Simulation summary

Compound & Space group & Case & Functional & Electronic band gap from the Hammer–Hansen–Nørskov (RPBE) functional [eV] & lab value \\
\hline
BeO & Pnma & compare: structure & RPBE & 6.88 & BeO (P63mc): band gap = 10.6 eV \\
K$_2$FeO$_4$ & Pnma & compare: mixture & RPBE & 1.26 & - \\
Ba$_2$SrC$_6$F$_5$ & P$\bar{6}$m2 & compare: mixture & RPBE & 0.00 & - \\
InAlO$_3$ & Pnma & compare: mixture & RPBE & 2.18 & - \\
Ti$_7$Ge$_2$N$_{10}$ & P$\bar{3}$m1 & compare: mixture & RPBE & 0.00 & - \\